With HSE06, we obtain for the (O_C–Si_C) defect complex in 4H-SiC in P63mc (4H polytype, charge +1, spin 1/2, on the hexagonal site of C and the quasi-cubic site of C, about Cs symmetry, nucleus: Si with 4 C at 1.88 to 1.89 Å, 2.94 Å from the atom with the most spin) (remark: this charge is never the stable one) a Voronoi spin population of the atom of 0.026 electrons, a spin-up minus spin-down s occupation in the atom's PAW sphere of 0.003 electrons, an atomic p spin population ρp (PAW sphere) of 0.005 electrons and a d-orbital spin population in the atom's PAW sphere of 0.006 electrons.
With HSE06 ΔSCF on r2SCAN+rVV10 geometries, we obtain for a surface Ga atom (bonded to 3 N, and to O of the adsorbate; level with the adsorbate-free surface's top heavy atom) beside intact adsorbed iPrOH on clean (10-10) surface of GaN (coverage 1.01 per nm²) (remark: its lab check passed, but had no case like this; its calibration, in a metal, may not carry over; at best metastable, as a reacted form is lower) a Ga 2p3/2 core-level binding energy (CLBE, from the surface's pre-adsorption vacuum level, aligned to one measured peak) of 1121.88 eV.